With r2SCAN, we obtain for a (112̄0) slab of AsAuCa (around 11 Å in thickness, indices relative to the ordered structure's axes, outermost As exchanged for Bi) a density of states within about 0.2 eV of the Fermi level of 0.274 states/eV per atom.

With HSE06, we obtain for a (001) slab of Pt₂Ta (t ≈ 10 Å, outermost Pt atoms replaced with Ni) a density of states within about 0.2 eV of the Fermi level of 0.483 states/eV per atom.

With PBEsol+SOC, we obtain for ClNU (100) [P4/nmm, #129] (3.8 Å slab) (remark: doubtful) a density of states within about 0.2 eV of the Fermi level of 1.680 states/eV per atom.

With optPBE-vdW, we obtain for the (110) surface of Hf3Ru2Ni [P4/mmm] (6.8 Å film) a density of states within about 0.2 eV of the Fermi level of 0.753 states/eV per atom.

With r2SCAN, we obtain for ε-NTa (101̄0) [P6̄2m, #189] (12.0 Å slab) a density of states within about 0.2 eV of the Fermi level of 0.324 states/eV per atom.

With PBEsol, we obtain for Al₅NbTi₂ (100) [I4/mmm, #139] (5.9 Å slab) a density of states within about 0.2 eV of the Fermi level of 0.722 states/eV per atom.

Calculations on AlZnZr₂ (100) [I4/mmm, #139] (6.4 Å slab) with r2SCAN+SOC yield a density of states within about 0.2 eV of the Fermi level of 0.954 states/eV per atom.

Calculations on the (11-20) surface of Ti4SnBiN2 [P-6m2] (4.8 Å film) with HSE12 (remark: doubtful: the k-mesh, or the interpolation on it, may be too coarse) yield a density of states within about 0.2 eV of the Fermi level of 0.297 states/eV per atom.

With optB86b-vdW, we obtain for RuTa₅ [C2/m, #12] a density of states within about 0.2 eV of the Fermi level of 0.701 states/eV per atom.

With r2SCAN, we obtain for CrB-type BTa (100) (9.8 Å slab) a density of states within about 0.2 eV of the Fermi level of 0.452 states/eV per atom.

Calculations on LaPPd [P6₃/mmc, #194] with r2SCAN yield a density of states within about 0.2 eV of the Fermi level of 0.238 states/eV per atom.

With PBEsol, we obtain for Mn₂PuSi₂ (100) [I4/mmm, #139] (7.6 Å slab) a density of states within about 0.2 eV of the Fermi level of 1.918 states/eV per atom, a spin polarisation near the Fermi level of 62.25 % and a largest spin moment on one atom of 4.973 μB.

With PBEsol, we obtain for AgBaMg (100) [P4/nmm, #129] (9.4 Å slab) (remark: doubtful) a density of states within about 0.2 eV of the Fermi level of 0.668 states/eV per atom.

With r2SCAN+D3(BJ), we obtain for Cu₄GaY₅ [P4/mmm, #123] a density of states within about 0.2 eV of the Fermi level of 0.570 states/eV per atom.

Calculations on GeMn₂Ta (110) [Fm3̄m, #225] (6.2 Å slab) with WC yield a density of states within about 0.2 eV of the Fermi level of 0.875 states/eV per atom, a spin polarisation near the Fermi level of -21.74 % and a largest spin moment on one atom of 3.125 μB.

Calculations on a 2D sheet of Si₂Te [Cmcm, #63] (2-layer slab) with rVV10 yield a density of states within about 0.2 eV of the Fermi level of 0.151 states/eV per atom.

With HSE06, we obtain for the (110) surface of Nb8Rh [I4/mmm] (20.5 Å film) a density of states within about 0.2 eV of the Fermi level of 0.735 states/eV per atom.

Calculations on the (010) surface of LaN2 [C2/c] (4.1 Å film) with HSE06 yield a density of states within about 0.2 eV of the Fermi level of 0.593 states/eV per atom.

Calculations on Cr₂Rh₅ (001) [C2/c, #15] (10.1 Å slab) with PBEsol yield a density of states within about 0.2 eV of the Fermi level of 1.254 states/eV per atom, a spin polarisation near the Fermi level of 10.53 % and a largest spin moment on one atom of 2.278 μB.

Calculations on AuHfN [I4/mmm, #139] with mBEEF yield a density of states within about 0.2 eV of the Fermi level of 0.199 states/eV per atom.

With PBEsol, we obtain for Ba3CaMg [Cmcm] a density of states within about 0.2 eV of the Fermi level of 1.564 states/eV per atom, a shear modulus (Hill average) of 6.01 GPa, a Young's modulus (Hill average) of 15.41 GPa, a Poisson's ratio (Hill average) of 0.281, a longitudinal speed of sound in a polycrystal of 2.425 km/s and a transverse speed of sound in a polycrystal of 1.339 km/s.

Calculations on a (0001) film of Fe2Co3 (about 8 Å thick ({111} on the underlying cubic axes), with Ni for the outermost Co) with WC yield a density of states within about 0.2 eV of the Fermi level of 0.924 states/eV per atom, a spin polarisation near the Fermi level of -71.53 % and a largest spin moment on one atom of 2.737 μB.

Calculations on a 2D sheet of S₆TaW₂ [Cm, #8] (2-layer slab) with HSE06+D3(BJ) yield a density of states within about 0.2 eV of the Fermi level of 0.223 states/eV per atom.

With r2SCAN, we obtain for Al₃Ca₃Ge₂Pd (101̄0) [P6̄2m, #189] (12.0 Å slab) a density of states within about 0.2 eV of the Fermi level of 0.514 states/eV per atom.

Calculations on B19 IrW (110) (10.5 Å slab) with HSE06 yield a density of states within about 0.2 eV of the Fermi level of 0.576 states/eV per atom.

Calculations on Al₃Pt₄Zn (100) [I4/mmm, #139] (4.0 Å slab) with HSE06 (remark: doubtful) yield a density of states within about 0.2 eV of the Fermi level of 0.313 states/eV per atom.

Calculations on a (0001) slab of CuPd₃ (t ≈ 9 Å, outermost Cu atoms replaced with Au) with SOGGA yield a density of states within about 0.2 eV of the Fermi level of 1.275 states/eV per atom.

With HSE06, we obtain for GeInLa₃ (110) [Fmmm, #69] (8.7 Å slab) a density of states within about 0.2 eV of the Fermi level of 0.761 states/eV per atom.

Calculations on PdPt₃ (0001) [P6₃/mmc, #194] (4.6 Å slab) with PBEsol yield a density of states within about 0.2 eV of the Fermi level of 1.985 states/eV per atom.

With mBEEF, we obtain for Sc₃SeSi (001) [P2₁/m, #11] (15.1 Å slab) a density of states within about 0.2 eV of the Fermi level of 0.574 states/eV per atom.

Calculations on GeNiV (010) [P2₁/m, #11] (4.0 Å slab) with PBEsol yield a density of states within about 0.2 eV of the Fermi level of 0.809 states/eV per atom.

With optPBE-vdW, we obtain for Al₅HfRh₂ (100) [I4/mmm, #139] (10.1 Å slab) a density of states within about 0.2 eV of the Fermi level of 0.566 states/eV per atom.